Simulation summary

Formula; Method; Remark; E_seg relative to the most stable bulk Ru site (negative = bound) [eV]
W diffusion along the (20-21)[1-210] symmetric tilt grain boundary in hcp Ru; DFT-r2SCAN; this method missed its lab check; -0.20